Crystal & Case & Theory & Remark & b(¹⁰⁵Pd) [A∥ = a + 2b] [MHz] \\
\hline
c-In$_2$O$_3$ & point defect Pd$_\text{In}$, charge 0, spin 1/2, on the In site with 6 O at a mean 2.18 Å, about Ci symmetry, nucleus: Pd with 6 O at 2.06 to 2.27 Å, part of the defect and with the most spin & PBEsol on HSE06 geometries & transition-metal guests' couplings missed their lab check; the orbital term is left out, and may be large & -32.9 \\